crystal & space group & case & functional & remark & result & experiment \\
\hline
AgSO$_{3}$ & P321, #150 & - & r²SCAN+rVV10 & - & shear modulus G 8 GPa; Young's modulus E 23 GPa & - \\
KSr$_{4}$P$_{2}$I$_{3}$ & P$\bar{3}$m1, #164 & - & HSE06 hybrid DFT & - & calculated band gap E$_{g}$ 2.52 eV & - \\
Hf$_{2}$GeN$_{4}$ & Fd$\bar{3}$m, #227 & - & DFT (PBEsol) & - & shear modulus G 128 GPa; Young's modulus E 322 GPa & - \\
pyrochlore Y$_{2}$Ge$_{2}$O$_{7}$ & - & - & PBE0 & - & net spin moment 0.00 μ_B/atom & - \\
VGaB & Cmcm, #63 & - & r2SCAN meta-GGA & - & incompressibility 182 GPa & - \\
KSn$_{2}$I$_{4}$Br & Cmcm, #63 & - & r2SCAN meta-GGA & - & mass density 3.87 g/cm3; E$_{compound}$ − E$_{competing}$ phases 44 meV/atom; cohesive energy of the solid 2.57 eV atom⁻¹ & - \\
MgZnBeTe$_{3}$ & Cc, #9 & - & HSE06 hybrid DFT & - & calculated band gap E$_{g}$ 2.92 eV & - \\
Tl2CuVSe4 & Pmn21 & - & r²SCAN+rVV10 & - & calculated direct band gap 1.34 eV & - \\
Zr6ON6 & R3m & - & r2SCAN meta-GGA & - & mass density 6.86 g/cm3; E$_{compound}$ − E$_{competing}$ phases 84 meV/atom; cohesive energy of the solid 7.10 eV atom⁻¹; density of states at the Fermi level 0.23 per eV per atom & - \\
Ca$_{2}$MgGeO & Imma, #74 & - & r2SCAN meta-GGA & - & volume 18.9 Å^3/atom & - \\
HgMo$_{2}$Te$_{4}$ & R$\bar{3}$m, #166 & neutral V$_\text{Te}$ & r²SCAN+rVV10 & - & total magnetic moment change ΔM upon vacancy formation 0.00 μ_B & - \\
Ag2HgSnTe4 & P-42m & - & r²SCAN+rVV10 & - & E$_{f}$ -0.13 eV atom⁻¹ & - \\
Al$_{12}$Hf$_{35}$N$_{25}$ & C2/m, #12 & - & r2SCAN meta-GGA & - & mass density 11.67 g/cm3; cohesive energy of the solid 6.81 eV atom⁻¹; density of states at the Fermi level 0.247 per eV per atom & - \\
Ti2Cd2B3 & P-3m1 & (10-10) surface & PET-MAD, on structures that it relaxed and DFT didn't & on (10−10), with the saddle 0.33 eV below the gas & dissociative adsorption barrier of gas-phase H$_{2}$ (MLIP, on MLIP-relaxed structures) 0.00 eV & - \\
LuSc2WRu4 & Fd-3m & - & r2SCAN meta-GGA & - & mass density 10.85 g/cm3; cohesive energy of the solid 6.19 eV atom⁻¹; density of states at the Fermi level 0.298 per eV per atom & - \\
Ni$_{3}$N & Cmmm, #65 & - & r2SCAN meta-GGA & - & E$_{f}$ 0.09 eV atom⁻¹ & Ni3N (P6322): formation enthalpy 0.85 kJ/mol (298 K) \\
GaAl$_{2}$Se$_{3}$ & P6$_{3}$/mcm, #193 & - & G₀W₀@r²SCAN (with r²SCAN's spin-orbit coupling added) & - & calculated lowest direct energy gap at the G0W0 level including spin–orbit interaction 2.75 eV; calculated G₀W₀+SOC gap difference E$_{g}$(direct) − E$_{g}$(fundamental) 0.19 eV & - \\
Zr$_{2}$NiSi$_{4}$SbTe & P4/nmm, #129 & - & r2SCAN meta-GGA & - & net spin moment 0.00 μ_B/atom & - \\
KBa2NiCl3 & P4/mmm & - & r²SCAN+rVV10 & - & net spin moment 0.00 μ_B/atom & - \\
ZnAl$_{2}$As$_{2}$Te & Cc, #9 & - & a search for surface states (r²SCAN) & - & calculated band gap of the surface at the semilocal level 1.63 eV & - \\
CsNi$_{25}$Sn$_{5}$Te$_{10}$ & P4/mmm, #123 & - & r²SCAN+rVV10 & - & calculated band gap E$_{g}$ 0.00 eV & - \\
CrRuB$_{8}$ & P2$_{1}$/c, #14 & - & r2SCAN meta-GGA & - & volume 7.8 Å^3/atom & - \\
TiAgB & P-3m1 & - & r2SCAN meta-GGA & - & incompressibility 140 GPa & - \\
Zr$_{3}$Co$_{4}$Ge$_{2}$Si$_{2}$ & Immm, #71 & - & r2SCAN meta-GGA & - & shear modulus G 110 GPa; Young's modulus E 268 GPa & - \\